Computed values

a-HfO2 with an OH site density of 6.7 sites/nm², reaction O-H* + Hf(MeCp)2Me2 → O-Hf(MeCp)Me2* + MeCpH (Hf(MeCp)2Me2 = dimethylbis(methylcyclopentadienyl)hafnium) at a full inhibitor layer of acetylacetone (enol) (bound by Hacac + OH* → C5H7O2* + H2O; 3.3 per nm²), less one molecule per cell,, 1.19 nm² surface unit cell, gas-phase pressure of 10 Pa by transition-state theory on ωB97M-V//r2SCAN+rVV10 (remark: not checked against measurements; from a constrained structure, not a true saddle; one patch of a glass that a learned potential made; with estimated vibrations) → log10 of the rate constant of the reaction from the adsorbed state in s⁻¹ (250 °C) -27.2
pristine Cu(111), reaction Ru(acac)2(CO)2 → C12H13O6Ru* + H* (by C-H scission; Ru(acac)2(CO)2 = bis(acetylacetonato)dicarbonylruthenium), surface cell area 1.48 nm² by RPBE//r2SCAN+rVV10 (remark: r2SCAN+rVV10 missed its lab check on barriers) → transition-state energy (relative to the separated reactants) 3.36 eV
a-SiO2 with an OH site density of 4.1 sites/nm², reaction [C4H12NSi]* + RuCpEt(CO)2 → [C4H12NSi]Ru(C5H5)Et(CO)* + CO (RuCpEt(CO)2 = dicarbonyl(cyclopentadienyl)(ethyl)ruthenium) at a full inhibitor layer of bis(dimethylamino)dimethylsilane (bound by SiMe2(NMe2)2 + H* → SiC4H12N* + C2H7N; 2.1 per nm²), 1.45 nm² surface unit cell, gas-phase pressure of 10 Pa by transition-state theory on r2SCAN+rVV10 (remark: not checked against measurements; from a constrained structure, not a true saddle; one patch of a glass that a learned potential made; the slab has a lower form; with estimated vibrations) → log10 of the net rate per site in s⁻¹, ignoring competing reactions (150 °C) -22.9, log10 of the net rate per site in s⁻¹, ignoring competing reactions (250 °C) -18.7, log10 of the net rate per site in s⁻¹, ignoring competing reactions (350 °C) -15.9
TiN(111) with θ(O) = 1 at the next N sites and θ(H) = 1/3 on top of the O, reaction Mo(PhEt)2 → MoC8H10(H)* + C8H10* (addition of the surface's O-H to its PhEt ligand and its Mo, with what it took from the surface in brackets, in which further bonds part too; Mo(PhEt)2 = bis(ethylbenzene)molybdenum), surface cell area 1.62 nm² by r2SCAN+rVV10 → lower bound on the transition state's imaginary frequency 1358 cm-1, zero-point correction to the transition-state energy (relative to the separated reactants) -0.14 eV